r²SCAN+D3(BJ)-ATM gives Se(P) in monoclinic In3N2P in Cc (site fraction 1/6) (remark: doubtful: it includes the strain energy of another functional's geometry) a substitution energy of -0.30 eV.
rev-vdW-DF2 predicts that Br(Te) (site 2 of 7) in monoclinic Ge2Sb4SeTe7 in Pm (site fraction 1/14) has a substitution energy of -0.22 eV.
r²SCAN+SOC predicts that Lu(Sr) (3-fold site) in triclinic Sr2ZnAsBi in P-1 (site fraction 1/12) (remark: doubtful: it includes the strain energy of another functional's geometry) has a substitution energy of 0.92 eV.
LDA gives Sn substituting for S (site 1 of 3) in GeS2 in Fdd2 (1 in 24) (remark: doubtful: it includes the strain energy of another functional's geometry) a substitution energy of 1.31 eV.
optB88-vdW gives Ge(Sb) in monoclinic Al6P5Sb in C2 (site fraction 1/4) (remark: doubtful: it includes the strain energy of another functional's geometry) a substitution energy of 1.03 eV.
PBEsol predicts that Hg(Zn) (site 6 of 8) in trigonal Zn8S5Te3 in P3m1 (site fraction 1/32) has a substitution energy of 1.12 eV.
GAM gives O(C) in cubic Mn23C6 in Fm-3m (site fraction 1/6) (remark: doubtful: it includes the strain energy of another functional's geometry) a substitution energy of -0.11 eV.
r²SCAN+rVV10 gives Cd substituting for Tl in Tl2ZrBr6 in R-3 (1 in 8) a substitution energy of 1.55 eV.